Simulation summary

α-quartz SiO2, pair made of a germanium-for-silicon substitution and a zirconium-for-silicon substitution, charge -1, spin 1/2, about C1 symmetry, nucleus: Ge with 4 O at 1.80 to 1.95 Å, part of the defect and with the most spin by r2SCAN on HSE06 geometries (remark: a lower, rearranged state exists) => quadrupole coupling eQVzz/h of ⁷³Ge 39.3 MHz, net spin on the atom (in its Voronoi cell) 0.527 electrons
rutile GeO2 [P42/mnm], pair made of a silicon-for-germanium substitution and a missing oxygen atom, charge +1, spin 1/2, about C2v symmetry, nucleus: Ge with 6 O at 1.87 to 1.91 Å, 3.42 Å from the atom with the most spin, mean of 4 alike by DFT-HSE06 (remark: this charge is never the stable one) => quadrupole coupling eQVzz/h of ⁷³Ge 17.5 MHz, field-gradient asymmetry η 0.55, net spin on the atom (in its Voronoi cell) 0.004 electrons, net s spin on the atom (in its PAW sphere) 0.003 electrons, net p spin on the atom (in its PAW sphere) 0.002 electrons, net d spin on the atom (in its PAW sphere) 0.001 electrons
hexagonal La2O3 [P-3m1], Ge on La's site, charge -2, spin 1/2, about C1 symmetry, nucleus: Ge with 2 O at 1.94 to 1.98 Å and 1 La at 3.25 Å, part of the defect and with the most spin by DFT-HSE06 (remark: this charge is never the stable one; the sign means little, as η is near 1) => quadrupole coupling eQVzz/h of ⁷³Ge 47.4 MHz, field-gradient asymmetry η 0.99